Simulation summary

Crystal  System  Theory  Remark  C 1s core ionization energy (relative to the vacuum level of the surface with no adsorbate, calibrated using one experimental peak) [eV]
HfO₂(1̄11) (monoclinic, hydroxylated, 2.3 terminal OH nm⁻² + 2.3 bridging OH nm⁻²)  C atom (bonded to O and Ru; one of 2 alike) of intact adsorbed RuCpEt(CO)2, surface coverage 0.76 nm⁻²  HSE06 ΔSCF on r2SCAN+rVV10 geometries  its lab check passed, but had no case like this  293.12
α-cristobalite SiO2(101) with 4.9 single silanols per nm²  C atom (in C7H14HfN3; bonded to 3 H and N; one of 2 alike) of the adsorbed product of the step O-Hf(C5H5)(NMe2)2* + N2H4 → O-Hf(C5H5)(NMe2)(NHNH2)* + HNMe2 (earlier: HfCp(NMe2)3 binds at O-H and loses NMe2 as HNMe2), coverage 0.61 per nm²  r2SCAN ΔSCF on r2SCAN+rVV10 geometries  its lab check passed, but had no case like this; the product may have lower forms  291.14